Within PBE, Sc12MnCoTe4 [P-62m] is found to have a density of states within about 0.4 eV of the Fermi level of 1.012 states/eV per atom.
MoRu₁₁ [No. 155] (uniaxial strain ∥ [11̄00]: -1%) was studied in PBE, where its density of states within about 0.4 eV of the Fermi level equals 0.899 states/eV per atom, its energy relative to the unstrained cell equals 2.088 meV/atom and its uniaxial stress, positive in tension equals -4.870 GPa.
Within PBEsol, TiNbN₂ [No. 10] (-0.8% isotropic strain within the (001) plane) is found to have a density of states within about 0.4 eV of the Fermi level of 0.408 states/eV per atom.
TaWS₂Se₂ [No. 156] (-0.5% isotropic strain within the (0001) plane) was studied in LDA, where its density of states within about 0.4 eV of the Fermi level equals 0.343 states/eV per atom.
Within r2SCAN, NbWFe₂Ga₄Ge₄ [No. 121] (remark: not the ground state) is found to have a density of states within about 0.4 eV of the Fermi level of 0.444 states/eV per atom, a spin polarisation near the Fermi level of -7.47 % and a largest spin moment on one atom of 2.371 μB.
Within PBE, Co₅Ag₆Cu [No. 156] (-2.4% isotropic strain within the (101̄0) plane) is found to have a density of states within about 0.4 eV of the Fermi level of 0.773 states/eV per atom, a spin polarisation near the Fermi level of -61.40 %, a largest spin moment on one atom of 1.804 μB, an energy relative to the unstrained cell of 11.68 meV/atom and a mean in-plane stress, positive in tension of -5.416 GPa.
ordered Hf₀.₅Ti₀.₅WO₄ [No. 35] was studied in PBE, where its density of states within about 0.4 eV of the Fermi level equals 0.448 states/eV per atom.
ScMnSi [P-62m] (spins ferromagnetic) was studied in PBE, where its density of states within about 0.4 eV of the Fermi level equals 0.624 states/eV per atom, its spin polarisation near the Fermi level equals -23.49 % and its largest spin moment on one atom equals 2.224 μB.